Computed values

(OH + H)/Si(100)-(2×1) (one pair per dimer, all OH on one side of the row), surface Si atom (bonded to O and 2 Si, and to O of the adsorbate; 1.5 Å below the adsorbate-free surface's top heavy atom) beside reacted COS (inserted into a surface Si-Si bond), θ = 0.85 nm⁻² | HSE06 ΔSCF on r²SCAN+rVV10 geometries (remark: its lab check passed, but had no case like this; the surface is metastable, as it has a lower form; other products may be lower) | Si 2p3/2 binding energy (referenced to the vacuum level of the adsorbate-free surface, calibrated to one measured line) 105.52 eV | Si 2p3/2 binding energy shift relative to the substrate peak 1.83 eV
amorphous SiO2 with 4.1 OH per nm², Si atom (in a molecule with no bond to the surface; bonded to 2 C and 2 Cl) of intact adsorbed SiMe2Cl2, coverage 0.69 per nm² | HSE06 ΔSCF on r²SCAN+rVV10 geometries (remark: its lab check passed, but had no case like this; one small patch, and a learned potential made the glass; the surface is metastable, as it has a lower form) | Si 2p3/2 binding energy (referenced to the vacuum level of the adsorbate-free surface, calibrated to one measured line) 107.77 eV | Si 2p3/2 binding energy shift relative to the substrate peak -1.14 eV
bare Si0.5Ge0.5(100) slab with surface dimers buckled in a p(2 × 2) pattern, surface Si atom (bonded to Si and 2 Ge, and to Cl of the adsorbate; 0.7 Å below the adsorbate-free surface's top heavy atom) beside intact adsorbed ZrCl4, θ = 0.82 nm⁻² | HSE06 ΔSCF on r²SCAN+rVV10 geometries (remark: its lab check passed, but had no case like this; one random arrangement of the alloy) | Si 2p3/2 binding energy (referenced to the vacuum level of the adsorbate-free surface, calibrated to one measured line) 104.96 eV | Si 2p3/2 binding energy shift relative to the substrate peak 0.73 eV
bare β-Si3N4(10-10), Si atom (in ClH2Si; bonded to 2 H and Cl, and to N of the surface) of reacted SiH2Cl2 (split into ClH2Si (on N) and Cl (on Si)), coverage 0.76 per nm² | r²SCAN ΔSCF on r²SCAN+rVV10 geometries (remark: its lab check passed, but had no case like this; other products may be lower) | Si 2p3/2 binding energy (referenced to the vacuum level of the adsorbate-free surface, calibrated to one measured line) 107.21 eV | Si 2p3/2 binding energy shift relative to the substrate peak -0.18 eV | initial-state term of ΔE_B(Si 2p3/2) relative to the substrate line -0.52 eV | final-state contribution to the Si 2p3/2 core-level shift relative to the substrate peak 0.34 eV
amorphous HfO2 bearing 6.7 fluorine atoms per square nanometer, Si atom (in Cl5Si2; bonded to 3 Cl and Si) of reacted Si2Cl6 (split into Cl5FSi2 (with F from the slab, on Hf) and Cl (on Hf)), θ = 0.84 nm⁻² | PBEsol ΔSCF on r²SCAN+rVV10 geometries (remark: its lab check passed, but had no case like this; one small patch, and a learned potential made the glass; the surface is metastable, as it has a lower form; other products may be lower) | Si 2p3/2 binding energy (referenced to the vacuum level of the adsorbate-free surface, calibrated to one measured line) 108.89 eV